Simulation summary

Crystal, Symmetry, System, Theory, Result
HfZrNbN3, P3m1, "+3.6% biaxial strain in the (10-10) plane, other dimensions held", DFT-PBE, mean nearest-neighbour (NN) spacing 2.269 Å; shortest N–X distance (X in the first shell) 2.231 Å; distance from nitrogen to the furthest atom in its first coordination sphere 2.403 Å
intermetallic CoCu₂, I4/mmm, +2.4% [001]/[100] shear strain, DFT-PBEsol, mean nearest-neighbour (NN) spacing 2.452 Å; shortest Co–X distance (X in the first shell) 2.452 Å; distance from cobalt to the furthest atom in its first coordination sphere 2.534 Å
HfTaGe2Si2, C2, on the lattice of TiTaGe2Si2, DFT-PBEsol, mean nearest-neighbour (NN) spacing 2.570 Å; Hf-site bond length averaged over the 14 nearest neighbours 2.881 Å
palladium nickel silicide (PdNiSi₂), Pmc2₁, "ε = -2.4% along [100], all other strain components zero", DFT-PBEsol, mean nearest-neighbour (NN) spacing 2.313 Å; shortest Si–X distance (X in the first shell) 2.288 Å; distance from silicon to the furthest atom in its first coordination sphere 2.663 Å
intermetallic InNi₃, Cmmm, constrained to the PdNi₃ lattice, DFT-PBEsol, mean nearest-neighbour (NN) spacing 2.532 Å; In-site bond length averaged over the 12 nearest neighbours 2.539 Å
In₂PBr, -, "two-dimensional (2D) nanosheet, ε_biax = -1.2% in plane", DFT-PBEsol, mean nearest-neighbour (NN) spacing 2.641 Å; thickness between the outermost atoms 9.460 Å; shortest P–X distance (X in the first shell) 2.553 Å; distance from phosphorus to the furthest atom in its first coordination sphere 2.788 Å
Sb2S3, -, sheet, DFT-PBE, mean nearest-neighbour (NN) spacing 2.520 Å; thickness between the outermost atoms 4.985 Å; unit cell dimension a 3.860 Å; unit-cell parameter b 11.04 Å; d_avg (S site to first-shell neighbours) 2.654 Å
ZrSSe, -, "sheet, on the lattice of SnSSe", DFT-PBE, mean nearest-neighbour (NN) spacing 2.625 Å; thickness between the outermost atoms 2.988 Å; Zr-site bond length averaged over the 6 nearest neighbours 2.649 Å
cobalt nickel silicide (CoNiSi₂), Pmn2₁, constrained to the CoNiGe₂ lattice, DFT-PBEsol, mean nearest-neighbour (NN) spacing 2.317 Å; Si-site bond length averaged over the 8 nearest neighbours 2.475 Å
Zn2SeTe, P3m1, +1.5% shear strain between [1-100] and [0001], DFT-PBEsol, mean nearest-neighbour (NN) spacing 2.490 Å; shortest Zn–X distance (X in the first shell) 2.443 Å; distance from zinc to the furthest atom in its first coordination sphere 2.631 Å
PbSnO2, -, "sheet, +2% biaxial strain in its plane", DFT-PBE, mean nearest-neighbour (NN) spacing 2.311 Å; thickness between the outermost atoms 2.330 Å; shortest Sn–X distance (X in the first shell) 2.298 Å; distance from tin to the furthest atom in its first coordination sphere 2.298 Å
ordered Si₀.₅Ge₀.₅, Imm2, +2% biaxial (001) strain at constant perpendicular cell length, DFT-PBE, mean nearest-neighbour (NN) spacing 2.436 Å; shortest Si–X distance (X in the first shell) 2.426 Å; distance from silicon to the furthest atom in its first coordination sphere 2.486 Å
TiTaC2, P2/m, "+1.5% uniaxial strain along [001], other dimensions held", DFT-r2SCAN, mean nearest-neighbour (NN) spacing 2.187 Å; shortest Ti–X distance (X in the first shell) 2.176 Å; distance from titanium to the furthest atom in its first coordination sphere 2.237 Å
hafnium titanium selenide (HfTi₂Se₆), -, "two-dimensional (2D) nanosheet, +2.4% in-plane uniaxial strain perpendicular to the shortest lattice vector, other dimensions fixed", DFT-PBEsol, mean nearest-neighbour (NN) spacing 2.564 Å; thickness between the outermost atoms 3.087 Å; shortest Hf–X distance (X in the first shell) 2.630 Å; distance from hafnium to the furthest atom in its first coordination sphere 2.645 Å
niobium molybdenum sulfide (NbMoS₄), -, "two-dimensional (2D) nanosheet, constrained to the NbMoSe₄ lattice", DFT-PBEsol, mean nearest-neighbour (NN) spacing 2.433 Å; thickness between the outermost atoms 3.036 Å; S-site bond length averaged over the 3 nearest neighbours 2.451 Å
ordered W₀.₅Mo₀.₅S₂, -, two-dimensional (2D) nanosheet, DFT-PBE, mean nearest-neighbour (NN) spacing 2.414 Å; thickness between the outermost atoms 3.135 Å; unit cell dimension a 3.186 Å; unit-cell parameter b 5.518 Å; Mo-site bond length averaged over the 6 nearest neighbours 2.417 Å